Q: What does HSE06 ΔSCF give for an O atom (bonded to 2 Al at 1.77 to 1.93 Å and 1 Zr at 2.15 Å; 2.4 Å from the defect's centre; 1.0 Å into the amorphous Al2O3 from the interface) at interstitial H (charge -1; 2.3 Å into the amorphous Al2O3 from the interface) in a stack of Hf0.5Zr0.5O2 (orthorhombic, (100) orientation) on Al2O3 (amorphous) (remark: atoms' shifts narrowly missed their lab check; one small model of the interface; the alloy is an ordered stand-in; includes a wider rearrangement of the stack; atoms move off their sites; includes this model's interface dipole)?
A: The core-level O 1s binding-energy shift (relative to the mean line inside the orthorhombic Hf0.5Zr0.5O2 without the defect) is -0.10 eV.

Q: What does PBEsol ΔSCF on HSE06 geometries give for an O atom (bonded to 1 Ga at 1.84 Å, 2 Zn at 2.00 to 2.05 Å and 1 In at 2.16 Å; 3.6 Å into the amorphous InGa3Zn2O8 from the interface) in a stack of non-crystalline HfO2 layer over a non-crystalline InGa3Zn2O8 underlayer (remark: atoms' shifts narrowly missed their lab check; one small model of the interface)?
A: The ΔE_B(O 1s) referenced to the average line position inside the a-InGa3Zn2O8 layer is -0.32 eV, the initial-state ΔBE(O 1s) vs. mean line in the a-InGa3Zn2O8 interior is -0.33 eV and the final-state (relaxation) component of the O 1s chemical shift referenced to the mean peak position inside the amorphous InGa3Zn2O8 is 0.01 eV.

Task: estimate the r2SCAN ΔSCF result for an O atom (neighbours Ga at 1.88 Å (which has 4 O), Zn at 1.96 Å (4 O), In at 2.11 Å (5 O), In at 2.19 Å (5 O); 3.05 Å from the defect) at an O vacancy holding one H (charge +1; as H on metal; the missing O was bonded to 1 In, 1 Ga and 1 Zn; nearest metals Zn at 1.9 Å, Ga at 2.0 Å, In at 2.2 Å, Ga at 2.6 Å and Ga at 2.9 Å) in amorphous InGaZnO4 (remark: not checked against measurements; a learned potential made the glass; without the cell's charged background, about 0.2 eV higher per unit of positive charge).
Answer: O 1s BE shift vs. mean O BE of the defect-free film 0.01 eV

Task: estimate the LAK ΔSCF on r2SCAN geometries result for an O atom (neighbours Zn at 2.06 Å (which has 3 O), Zn at 2.08 Å (4 O), Zn at 2.09 Å (5 O), In at 2.14 Å (5 O); 2.6 Å from the defect) at an O vacancy holding one H (charge +1; as H on metal; the missing O was bonded to 1 In and 3 Zn; nearest metals Zn at 2.0 Å, Zn at 2.0 Å, In at 2.4 Å, Zn at 2.4 Å and Zn at 3.2 Å) in amorphous In-Zn oxide (In:Zn = 1:3) (remark: not checked against measurements; a learned potential made the glass; without the cell's charged background, about 0.2 eV higher per unit of positive charge).
Answer: O 1s BE shift vs. mean O BE of the defect-free film -0.44 eV

Task: estimate the r2SCAN ΔSCF result for an O atom (neighbours In at 2.19 Å (which has 6 O), In at 2.20 Å (5 O), In at 2.25 Å (6 O)) in amorphous multicomponent oxide with In, Ga and Zn cations in a mole ratio of 10:1:1 (quenched structure 4, no defects) (remark: not checked against measurements; a learned potential made the glass).
Answer: O 1s BE shift vs. mean O BE of the defect-free film -0.22 eV

Task: estimate the r2SCAN ΔSCF on r2SCAN+rVV10 geometries result for an O atom (bonded to H and C, and to Co of the surface) of intact adsorbed EtOH on uncovered (0001) face of cobalt (surface concentration Γ = 1.19 nm⁻²) (remark: not checked against measurements).
Answer: core-level O 1s binding-energy shift (relative to O bonded to H and C in gaseous EtOH, after adding the adsorbate-free surface's work function) -0.68 eV, initial-state part of the O 1s shift (relative to O bonded to H and C in gaseous EtOH, after adding the adsorbate-free surface's work function) 2.38 eV and final-state (screening) part of the O 1s shift (relative to O bonded to H and C in gaseous EtOH, after adding the adsorbate-free surface's work function) -3.06 eV

Task: estimate the PBEsol ΔSCF on HSE06 geometries result for an O atom (bonded to 3 Hf at 2.05 to 2.19 Å; 5.0 Å from the defect's centre; 4.3 Å into the amorphous HfO2 from the interface) at an O vacancy (charge +2; 1.7 Å into the amorphous HfO2 from the interface) in a stack of amorphous HfO2 on amorphous Al2O3 (remark: atoms' shifts narrowly missed their lab check; one small model of the interface; includes a wider rearrangement of the stack).
Answer: oxygen 1s binding energy minus its average over the interior of the amorphous HfO2 lacking the defect 0.71 eV, initial-state part of ΔE_B(O 1s) w.r.t. the mean E_B of interior sites in amorphous HfO2 with the defect absent 0.68 eV and O 1s CLS, screening part (ref. mean line inside defect-free a-HfO2) 0.03 eV

Task: estimate the r2SCAN ΔSCF result for a Hf vacancy defect in HfSiO4 (space group I41/amd) (charge -2, atom: O with 1 O at 1.49 Å and 1 Si at 1.70 Å, 1.9 Å from the defect) (remark: such values missed their lab check; less sure, as charge may have moved towards the hole).
Answer: O 1s core-level shift (CLS) referenced to the ideal bulk crystal 1.31 eV and core-hole screening component of the oxygen 1s XPS chemical shift vs. the defect-free crystal -0.25 eV

Q: What does PBEsol ΔSCF on HSE06 geometries give for an O atom (bonded to 2 Si at 1.66 to 1.87 Å with an angle of 118°; 2.8 Å from the defect's centre; 1.3 Å into the amorphous SiO2 from the Si/SiO2 interface at the channel's upper face) at a Si dangling bond (backed by three Si) (charge -1; 0.5 Å into the Si from the Si/SiO2 interface at the channel's upper face) in a stack of HfO2/nitrided SiO2/Si(001) (remark: atoms' shifts narrowly missed their lab check; one small model of the interface)?
A: The O 1s core-level shift relative to the same atom in the defect-free structure is -1.69 eV, the contribution of initial-state effects to the oxygen 1s XPS shift compared with the same atom without the defect is -1.23 eV and the final-state term of ΔE_B(O 1s) relative to the same atom in the defect-free model is -0.46 eV.

Task: estimate the LAK ΔSCF on r2SCAN geometries result for an O atom (neighbours Ga at 1.88 Å (which has 4 O), Zn at 1.96 Å (4 O), In at 2.16 Å (4 O), Zn at 2.28 Å (4 O); 2.61 Å from the defect) at an O vacancy holding one H (charge +1; as H on metal; the missing O was bonded to 1 In, 1 Ga and 1 Zn; nearest metals Ga at 1.6 Å, In at 2.1 Å, Zn at 2.4 Å, Zn at 3.2 Å and Zn at 3.3 Å) in amorphous multicomponent oxide with In, Ga and Zn cations in a mole ratio of 1:1:2 (remark: not checked against measurements; a learned potential made the glass; without the cell's charged background, about 0.2 eV higher per unit of positive charge).
Answer: O 1s BE shift vs. mean O BE of the defect-free film 0.79 eV

Task: estimate the PBEsol ΔSCF on HSE06 geometries result for an O atom (bonded to 1 Si at 1.68 Å, 1 Zr at 2.06 Å and 1 Hf at 2.26 Å; 2.1 Å from the defect's centre; 0.1 Å into the amorphous SiO2 from the interface) at an O vacancy (charge -1; spin moment 1 μB; 0.3 Å into the orthorhombic Hf0.5Zr0.5O2 from the interface) in a stack of Hf0.5Zr0.5O2 (orthorhombic, (100) orientation) on SiO2 (amorphous) (remark: atoms' shifts narrowly missed their lab check; one small model of the interface; the alloy is an ordered stand-in; the mean of any spin-split line; includes this model's interface dipole).
Answer: core-level O 1s binding-energy shift (relative to the mean line inside the orthorhombic Hf0.5Zr0.5O2 without the defect) -0.10 eV

Q: What does PBEsol ΔSCF on HSE06 geometries give for an O atom (bonded to 2 Si at 1.61 to 1.66 Å with an angle of 145°; 3.6 Å from the defect's centre; 1.6 Å into the amorphous SiO2 from the interface at the C face (000-1) of 4H-SiC) at interstitial C (charge 0; 0.4 Å into the amorphous SiO2 from the interface at the C face (000-1) of 4H-SiC) in a stack of 4H-SiC/SiO2 heterostructure formed on the polar faces (model no. 3) (remark: atoms' shifts narrowly missed their lab check; one small model of the interface; a lower structure may be missing)?
A: The O 1s core-level shift relative to the same atom in the defect-free structure is -0.67 eV, the contribution of initial-state effects to the oxygen 1s XPS shift compared with the same atom without the defect is -0.51 eV and the final-state term of ΔE_B(O 1s) relative to the same atom in the defect-free model is -0.16 eV.